Simulation summary

## MoF6 on the 2×1 reconstructed Ge(100) surface terminated by one Cl per dimer atom, not dissociated, surface concentration 0.78E14 cm-2
r2SCAN+rVV10 results
remark: the gap nearly closes, so it's sensitive to the cell and method
net charge of the adsorbed species by Bader partitioning: -0.06 e
vacuum-level change caused by the adsorbate: -0.02 eV